Simulation summary

We ran r2SCAN+rVV10 with HSE06 band edges on Cmc2₁ Ca₃Ti₂O₇ (110) on Fm-3m Rb₂Se (111) and found that its valence band lineup (Ca₃Ti₂O₇ measured from Rb₂Se) is -2.78 eV and its conduction band lineup (Ca₃Ti₂O₇ measured from Rb₂Se) is -1.37 eV.
When Fm-3m Pt(110) on I4mm Pb2ZrTiO6(110) [perovskite (100)] is calculated with r2SCAN+rVV10 with HSE06 band edges (remark: this method failed a lab check: a barrier's change between two metals on one substrate), the Schottky barrier height for holes is 1.95 eV.
When Hf (0001)/YOF (0001) is calculated with r2SCAN+rVV10 (remark: this method failed a lab check: a work of adhesion's change between two substrates), the ideal work of separation is 0.800 J/m2, the work of adhesion (limited to the metal's work of cohesion) is 0.795 J/m2 and the contact angle is 129 °.
We ran r2SCAN+rVV10 with HSE06 band edges on P4₁2₁2 Ti₅Si₄ (001) on a P2₁/c ZrO₂ (11-1) substrate (remark: this method failed a lab check: a barrier's change between two metals on one substrate) and found that its Schottky barrier height for electrons is 1.06 eV and its Schottky barrier height for holes is 4.14 eV.
When a P2₁/m NbSe₃ (001)/Pm-3m CoGa (110) stack is calculated with r2SCAN+rVV10, the ideal work of separation is 1.20 J/m2 and the shortest interfacial contact distance is 2.36 angstrom.
When a F-43m LuNiSb (110)/R-3m KPrS₂ (10-14) stack is calculated with r2SCAN+rVV10, the ideal work of separation is 0.853 J/m2, the shortest interfacial contact distance is 2.65 angstrom and the interface dipole is 0.766 eV.
When CaPdCu₄ (P-6m2, #187) is calculated with r2SCAN, the formation energy is -0.25 eV per atom.
When F-43m GaN (111)A on P6₃/mmc InGaO₃ (0001), lattice match 2 is calculated with r2SCAN+rVV10 with HSE06 band edges, the valence band lineup (GaN measured from InGaO₃) is 0.349 eV and the conduction band lineup (GaN measured from InGaO₃) is 0.0555 eV.